Simulation summary

BaSrZrTiO6 (space group F-43m) by rigid-ion Morse (force field) (remark: doubtful: the cell and its end members may not have kept one structure) => mixing enthalpy with respect to R3m BaSrTi2O6 and R3m BaSrZr2O6 -7.575 meV/atom